Calculated properties

compound	space group	case	theory	remark	result
InB4Sb5	Imm2	(100) surface, 3.7 Å film	HSE06 hybrid DFT	-	computed band gap 1.57 eV
HgZn5Te6 (mercury zinc telluride)	R3	Br atom occupying a Te lattice site (site 2 of 4), 1-in-12 replacement	r2SCAN meta-GGA	doubtful: this method may have relaxed the cell to another structure than the given one	ΔE_sub 0.99 eV
LiCaGaN2 (lithium calcium gallium nitride)	P2_1/c	(010) facet, 10.3 Å thick	PBEsol+D3	-	conduction band minimum below the vacuum level 1.88 eV
RaB2PbO6	R-3	neutral H interstitial, 40-site supercell	r2SCAN meta-GGA	-	net magnetic moment of the simulation cell (spin only) 1 μ_B
intermetallic Ca3Mg4La (110) surface	P4/mmm	13.8 Å thick	r²SCAN+SOC	doubtful	near-Fermi-level density of states (DOS, window half-width ≈ 0.2 eV) 1.006 states/eV per atom
MnSb2 (manganese antimonide)	Pa-3	(001) facet, 12.9 Å thick	r2SCAN meta-GGA	-	total magnetic moment per atom 1.08 Bohr magnetons per atom
Hf3Zr2S9Te	-	sheet	r2SCAN meta-GGA	-	conduction band minimum below the vacuum level 5.05 eV
VW4Ge2Si8	Fmm2	-	r2SCAN meta-GGA	-	lattice constant a 4.557 angstrom; b lattice parameter 22.74 angstrom; lattice parameter c 7.874 angstrom
Zn4S2SeTe	P3m1	neutral S vacancy (site 1 of 4), 48-atom cell	DFT (PBEsol)	-	computed largest gap near EF 0.248 eV; computed E_LUMO − E_HOMO 0.248 eV
intermetallic FeRh3Al2	P4/mmm	-	DFT (PBEsol)	-	near-Fermi-level density of states (DOS, window half-width ≈ 0.4 eV) 0.530 states/eV per atom; degree of spin polarisation around EF -54.76 %; maximum site-projected spin moment 3.090 μ_B
HfTi2Sb	Cmcm	(001) surface, 7.8 Å film	HSE06 hybrid DFT	-	work function 4.01 eV
Ag4Cu	P4/nmm	-	AM05	-	computed band gap 0.00 eV
Hf4Cu4Sn2Si2As3P	Fmm2	-	HSE06 hybrid DFT	doubtful: it includes the strain energy of another functional's geometry	formation energy referenced to the P-4m2 phases of Hf2Cu2SnSiAs2 and Hf2Cu2SnSiP2 2.940 meV/atom
CdO	Fm-3m	Ni substituting for Cd, 1 in 16	r2SCAN meta-GGA	-	degree of spin polarisation around EF -3.55 %; net magnetic moment of the simulation cell (spin only) 2.006 μ_B; maximum site-projected spin moment 1.678 μ_B
BaSrCu2O4 (barium strontium copper oxide)	P-1	-	MS-PBEl	-	computed band gap 0.00 eV
PbSnTe2 (lead tin telluride)	R3m	(11-20) facet, 8.8 Å thick	r2SCAN meta-GGA	-	computed band gap 1.07 eV
TiVSn2S8 (titanium vanadium tin sulfide)	P2/m	-	DFT-LDA	-	near-Fermi-level density of states (DOS, window half-width ≈ 0.4 eV) 0.401 states/eV per atom; degree of spin polarisation around EF 40.06 %; maximum site-projected spin moment 0.938 μ_B
intermetallic Ta4CrFe3	P4/mmm	neutral Fe monovacancy (site 1 of 2), 32-atom cell, chemical potentials of the pure elements	r2SCAN meta-GGA	-	formation energy 1.96 eV
intermetallic Mg3In2Ga (010) surface	Cmmm	6.8 Å thick	DFT-LDA	-	near-Fermi-level density of states (DOS, window half-width ≈ 0.2 eV) 0.535 states/eV per atom
HfPtS4 (hafnium platinum sulfide)	P-3m1	neutral S monovacancy (next to 3 Hf), 24-site supercell	HSE06+D3(BJ)	doubtful: a hybrid seldom loses a moment, so this one has probably kept a false state from its start	computed largest gap near EF 1.219 eV; computed E_LUMO − E_HOMO 0.031 eV; net magnetic moment of the simulation cell (spin only) 0.000 μ_B; maximum site-projected spin moment 0.003 μ_B
InGaAlTe4 (indium gallium aluminum telluride)	I-4	-	DFT (PBEsol)	-	near-Fermi-level density of states (DOS, window half-width ≈ 0.4 eV) 0.260 states/eV per atom; highest phonon frequency at q = 0 for the cell used in the calculation 322.0 cm^-1
intermetallic TiIr2RhAl4 (11-20) surface	R-3m	4.3 Å thick	DFT (PBEsol)	not the ground state	maximum site-projected spin moment 0.000 μ_B
ScCoBN	P4/nmm	neutral Co-on-Sc antisite, 32-atom cell	HSEsol	-	maximum site-projected spin moment 2.074 μ_B
intermetallic MoAl5	R-3c	W atom occupying a Mo lattice site, 1-in-8 replacement	MS-B86bl	-	near-Fermi-level density of states (DOS, window half-width ≈ 0.4 eV) 0.254 states/eV per atom